DFT results

PBEsol ΔSCF on r2SCAN+rVV10 geometries run on clean AlN(10-10) surface, surface Al atom (bonded to 4 N, and to Ga of the adsorbate; 1.0 Å below the adsorbate-free surface's top heavy atom) beside reacted GaMe3 (split into CH3Ga (on Al and N) and 2 × CH3 (on Al)), surface coverage 1.08 nm⁻² (remark: its lab check passed, but had no case like this; other products may be lower) finished: Al 2p3/2 core-level shift with respect to the substrate line = 0.00 eV
PBEsol ΔSCF on r2SCAN+rVV10 geometries run on amorphous Al2O3 with 7.2 F per nm², surface Al atom (bonded to F and 3 O, and to 2 F of the adsorbate; 3.4 Å below the adsorbate-free surface's top heavy atom) beside intact adsorbed SiF4, coverage 0.90 per nm² (remark: its lab check passed, but had no case like this; one small patch, and a learned potential made the glass; the surface is metastable, as it has a lower form; at best metastable, as a reacted form is lower; a bond of the surface opens) finished: Al 2p3/2 core-level shift with respect to the substrate line = 0.55 eV
RPBE ΔSCF on r2SCAN+rVV10 geometries run on clean RuAl(110) surface, surface Al atom (bonded to 6 Ru and 4 Al, and to C of the adsorbate; level with the adsorbate-free surface's top heavy atom) beside intact adsorbed CH2, surface coverage 1.00 nm⁻² (remark: its lab check passed, but had no case like this) finished: Al 2p3/2 core-level shift with respect to the substrate line = 0.58 eV
PBEsol ΔSCF on r2SCAN+rVV10 geometries run on clean NiAl(110) surface, surface Al atom (bonded to 6 Ni and 4 Al, and to Cl of the adsorbate; level with the adsorbate-free surface's top heavy atom) beside reacted SiHCl3 (split into Cl2HSi (on Ni) and Cl (on Al and Ni)), surface coverage 1.08 nm⁻² (remark: its lab check passed, but had no case like this; other products may be lower) finished: Al 2p3/2 core-level shift with respect to the substrate line = 0.49 eV